Crystal, Symmetry, System, Functional, Remark, Result
gaseous AlBrI2, -, name: bromodiiodoaluminium, binary-encounter-Bethe (BEB) theory on Hartree-Fock orbitals with an ωB97M-V threshold, not checked against measurements, total electron-impact ionization cross section at 10 eV 0.0303 Å²; total electron-impact ionization cross section at 12 eV 1.07 Å²; total electron-impact ionization cross section at 15 eV 4.22 Å²; total electron-impact ionization cross section at 20 eV 8.78 Å²; total electron-impact ionization cross section at 30 eV 13.7 Å²; total electron-impact ionization cross section at 50 eV 16.5 Å²
PdAl2, "Fm-3m, no. 225", after r2SCAN structural relaxation, HSE, -, ρλ at constant λ 7.80 ×10⁻¹⁶ Ω m²
glassy InGaZnO4, -, "In atom (neighbours O at 2.09, 2.11, 2.17, 2.19 and 2.24 Å; nearest metal Ga at 2.93 Å; 2.75 Å from the defect) at interstitial H (charge 0; as H on metal; nearest metals Zn at 1.7 Å, Ga at 2.4 Å, In at 2.7 Å, Zn at 2.8 Å and Ga at 2.9 Å)", r²SCAN, a learned potential made the glass; the structure isn't a minimum in HSE06; this method's Ga and In couplings were 30 to 70% too small in two measured radicals; the isotropic part lacks core polarization; this form is never the stable one in HSE06, A_iso(¹¹⁵In) -49.1 MHz; A_min(¹¹⁵In) (hyperfine principal value of smallest magnitude) -47.6 MHz; second-strongest principal hyperfine coupling to the indium-115 nucleus -48.2 MHz; largest-magnitude eigenvalue of the In-115 hyperfine matrix -51.6 MHz
"aqueous conversion of [VF(OH)(H2O)4]⁺ (octahedral, triplet) to [VF(OH)(H2O)3]⁺ (trigonal bipyramidal, triplet)", -, atom balance closed with H2O(liq), LC-ωPBE-D3(BJ)/SMD//B3LYP-D4 with no outer waters, not checked against measurements, standard Gibbs free energy change at 25 °C 15.5 kJ mol⁻¹
*HCOOH → *HCOO + *H on Mo(110) predosed with chlorine to 5.3 atoms nm⁻², -, supercell area of 1.12 nm², harmonic transition-state theory on RPBE//rev-vdW-DF2, "the barrier may be too high, as the path starts above the reactants' lowest state; the layer rearranges into a higher form than its reference, and a lower one may exist; any barrier to entering the layer is left out", "log10 of the reactive sticking coefficient at 300 °C, neglecting site blocking by the layer -6.2"
H3PO4-induced Si–N bond scission at the Si(NH2)2-NH unit of the silicon nitride model ring Si(NH2)2NH(SiH2NH) in water, -, "microsolvated by 3 extra waters, 1 mol/L etchant, associative route", ωB97M-V/C-PCM//B3LYP-D4, this method missed its lab check; the change with temperature is unreliable; ωB97M-V's Si-N barriers are far below those from measured etch rates, per-bond log10 TST rate (rate in s⁻¹) for 1 M etchant at T = 80 °C 8.8; per-bond log10 TST rate (rate in s⁻¹) for 1 M etchant at T = 160 °C 7.6
clean NiSi(010) surface (indexed in Pnma with b as the shortest axis), -, "C atom (in C2H3O; bonded to O and C, and to Si and Ni of the surface) of reacted acetic acid (split into C2H3O (on Ni and Si) and OH (on Si)), adsorbate coverage of 0.89 per nm²", r2SCAN ΔSCF on r2SCAN+rVV10 geometries, "not checked against measurements; the thin slab distorts; the surface is metastable, as it has a lower form; other products may be lower", C 1s XPS chemical shift vs. C bonded to 2 O and C in AcOH vapor with the adsorbate-free substrate's work function added -6.20 eV; initial-state contribution to the C 1s core-level shift relative to C bonded to 2 O and C in gas-phase AcOH (work function of the adsorbate-free surface added) -1.14 eV; core-hole relaxation part of the work-function-corrected ΔE_B(C 1s) w.r.t. C attached to 2 O and C in gas-phase AcOH (adsorbate-free surface's φ added) -5.06 eV
rutile SnO2, P42/mnm, "Ga on Sn's site next to Sb on Sn's site, charge 0", r²SCAN, -, q_Bader(O) averaged over 2 atoms 1.3 Å from the defect center -1.27 e; q_Bader(O) averaged over 2 atoms 2.5 Å from the defect center -1.28 e; q_Bader(O) averaged over 2 atoms 2.6 Å from the defect center -1.29 e; q_Bader(O) averaged over 4 atoms 3.4 Å from the defect center -1.29 e; q_Bader(O) averaged over 2 atoms 4.0 Å from the defect center -1.29 e; Bader atomic charge at a single Sn site (distance to defect centre: 4.7 Å) 2.58 e
3C-carborundum, -, "Nb_Si center, 1×10²⁰ cm⁻³ of defects in the +1 charge state, neglecting phonon-carrier scattering", r2SCAN + T-matrix and Boltzmann transport, this method missed its lab check on dopants that give free carriers; the defect's scattering is probably a little low, average inverse relaxation time for phonon-defect scattering at 2 THz (force-constant change ΔK only) 0.19 ns⁻¹; average inverse relaxation time for phonon-defect scattering at 3 THz (force-constant change ΔK only) 0.98 ns⁻¹; average inverse relaxation time for phonon-defect scattering at 4 THz (force-constant change ΔK only) 3.3 ns⁻¹; average inverse relaxation time for phonon-defect scattering at 6 THz (force-constant change ΔK only) 22 ns⁻¹; average inverse relaxation time for phonon-defect scattering at 8 THz (force-constant change ΔK only) 90 ns⁻¹; average inverse relaxation time for phonon-defect scattering at 12 THz (force-constant change ΔK only) 32 ns⁻¹
SnSe2/CuInP2Se6 heterostructure (monolayer on polar monolayer), -, "√3×√3 on 1×1 cells, rotated by 30°, the polar layer strained to fit, as the polar layer's dipole switches from away from SnSe2 to toward it", rev-vdW-DF2, not checked against measurements, energy change per unit area -0.81 meV/Å²; shift of the electrostatic potential in the vacuum above relative to that in the vacuum below 0.537 V; CBO change (SnSe2 minus polar layer) -0.213 eV; relative electrostatic potential shift ΔV_avg (SnSe2 atomic-site average minus polar-layer atomic-site average) 0.242 V
gaseous MoClBr2, -, name: dibromochloromolybdenum, ωB97M-V//ωB97X-D3(BJ), -, ΔE for cation relaxation from the neutral equilibrium structure -0.21 eV; change in anion energy upon geometry optimization from the neutral structure -0.67 eV
InP (F-43m) with Si replacing 3.12% of the P atoms (6.1×10²⁰ cm⁻³), -, "periodically repeated neutral impurity, at the pure host's r2SCAN+rVV10 lattice constants, SOC not included", TASK on r2SCAN geometries, not checked against measurements, "depth of the Fermi level below the VBM (pristine host, same hole density, compensating jellium) 0.182 eV"